Simulation summary

When TiZrHf₄Si₂O₁₆ (space group P4̄m2) is calculated with LDA, the formation energy per atom is -3.59 eV per atom.
We ran LDA on AlGaIn₃Sb₅ (space group R3m) and found that its formation energy per atom is -0.10 eV per atom.
When SnHfSrBaO₆ (space group Pmmm) is calculated with r2SCAN, the formation energy per atom is -3.06 eV per atom.
When MgHg₂Te₃ (space group Imm2) is calculated with PBE, the formation energy per atom is -0.39 eV per atom.
We ran PBE on Ti₂SrBaO₆ (space group Amm2) and found that its formation energy per atom is -3.11 eV per atom.
When TiIr3O8 (space group C2/m) is calculated with PBEsol, the formation energy per atom is -1.41 eV per atom.
When RuAg (space group P6̄m2) is calculated with PBEsol, the formation energy per atom is 0.59 eV per atom.
We ran PBE on SnK₄S₄ (space group P4̄3m) and found that its formation energy per atom is -0.97 eV per atom.
When Mg₂AsBr (space group R3m) is calculated with PET-MAD-S 1.6 (machine-learned potential), the formation energy per atom is -0.95 eV per atom.
We ran r2SCAN on Na3YCl6 (space group R-3) and found that its formation energy per atom is -2.31 eV per atom.
When Al₂InSb₂As (space group P3m1) is calculated with SevenNet-l3i5 (machine-learned potential), the formation energy per atom is -0.22 eV per atom.
We ran PBEsol on zinc-blende Si₀.₅Sn₀.₅ and found that its formation energy per atom is 0.14 eV per atom.
When TaHfC₂ (space group R3̄m) is calculated with PBEsol, the formation energy per atom is -0.90 eV per atom.
We ran r2SCAN on TaScCa₂O₆ (space group I4/m) (remark: doubtful: it includes the strain energy of another functional's geometry) and found that its formation energy per atom is -3.45 eV per atom.
When Au₃SbS₃ (space group R3c) is calculated with LDA (remark: doubtful: it includes the strain energy of another functional's geometry), the formation energy per atom is -0.16 eV per atom.
We ran PBEsol on Zn6As3P (space group R-3m) and found that its formation energy per atom is 0.06 eV per atom.
We ran PBE on Co₆NbTi (space group P6₃/mmc) and found that its formation energy per atom is -0.19 eV per atom.
When Ga₂AlN₃ (space group Cc) is calculated with SevenNet-l3i5 (machine-learned potential), the formation energy per atom is -0.82 eV per atom.
We ran PET-OMat-S (machine-learned potential) on GaTi₃ (space group I4/mmm) and found that its formation energy per atom is -0.32 eV per atom.
When Ir₄ZnMgO₈ (space group F4̄3m) is calculated with PBEsol (remark: doubtful), the formation energy per atom is -0.86 eV per atom.
We ran PBEsol on SrBa₂O₃ (space group P3̄m1) and found that its formation energy per atom is -2.84 eV per atom.
Experimentally, SnO (P4/nmm) has a formation enthalpy of -68.4 kcal/mol (single crystal, 298 K). When alpha-SnO (space group P4/nmm) (started as P4/nmm) is calculated with vdW-DF, the formation energy per atom is -1.44 eV per atom.
In the lab, InP (F-43m) shows a formation enthalpy of -88.7 kJ/mol (298 K). We ran LDA on rock-salt InP (space group Fm-3m) and found that its formation energy per atom is -0.04 eV per atom.
We ran RPBE on GaScCu₂O₄ (space group P3̄m1) and found that its formation energy per atom is -1.78 eV per atom.
We ran PBE+U on FeAg₄O₃ (space group Cc) and found that its formation energy per atom is -0.49 eV per atom.
When PbGeMoO₆ (space group P312) is calculated with PBE, the formation energy per atom is -1.65 eV per atom.
When TiScSnLaO₆ (space group F4̄3m) is calculated with PBE, the formation energy per atom is -2.82 eV per atom.
When Ti2VMoS8 (space group P3m1) is calculated with PBE (remark: doubtful: it includes the strain energy of another functional's geometry), the formation energy per atom is -1.03 eV per atom.
We ran LAK on Pt3Hg3Ga2 (space group Pmm2) (remark: doubtful: it includes the strain energy of another functional's geometry) and found that its formation energy per atom is 0.17 eV per atom.
When Ga₃Ge₂ (space group P4/mbm) is calculated with PBE, the formation energy per atom is 0.15 eV per atom.
We ran PBE on Bi₄FeMg₃Sr₃ (space group P6₃mc) and found that its formation energy per atom is -0.37 eV per atom.
We ran PBE+D3(BJ) on ReMoW₂S₈ (space group Cm) and found that its formation energy per atom is -0.82 eV per atom.